Calculated properties

When Tl3NbO4 [Imm2] is calculated with optB88-vdW, the harmonic mean of the directional hole effective masses is 1.006 m_0.

We ran mBJ on CuLi2RbS2 [I4/mmm] and found that its harmonic mean of the directional hole effective masses is 1.496 m_0.

We ran r²SCAN+D3(BJ)-ATM on TaScCa2O6 [P4/mmm] (remark: doubtful) and found that its harmonic mean of the directional hole effective masses is 0.776 m_0.

When Ca2WO5 [C2/c] is calculated with DFT-PBEsol, the harmonic mean of the directional hole effective masses is 2.087 m_0, the Voigt–Reuss–Hill shear modulus is 59.56 GPa, the polycrystalline Young's modulus (Hill) is 148.1 GPa, the highest Γ-point phonon frequency of the simulation cell is 896.7 cm^-1, the isotropic Poisson ratio (VRH) is 0.243 and the polycrystalline longitudinal sound velocity is 5.655 km/s.

We ran MGGAC on MgCdZn2Te2Se2 [C2] and found that its harmonic mean of the directional hole effective masses is 0.413 m_0.

When Cd3Be2Se5 [R3m] is calculated with rev-vdW-DF2, the harmonic mean of the directional hole effective masses is 0.259 m_0.

We ran DFT (r2SCAN) on In2SeBr2Cl2 [Fmmm] and found that its harmonic mean of the directional hole effective masses is 0.451 m_0, its highest Γ-point phonon frequency of the simulation cell is 241.2 cm^-1 and its alloy formation enthalpy from the I4/mmm parent compounds In2SeCl4 and In2SeBr4 is -0.776 meV per atom.

We ran AM05 on Mg4SSeTe2 [R3m] and found that its harmonic mean of the directional hole effective masses is 0.496 m_0.